Calculated properties

formula; system; method; remark; quadrupole coupling C_Q of ¹⁷O [MHz]
InGaZnO4 in a low-density amorphous state at 5.24 g/cm³; O atom (bonded to 3 In and 1 Ga at 1.89 to 2.29 Å), no defects, quench #6; LAK on r²SCAN geometries; "such values missed their lab check; a learned potential made the glass"; 2.12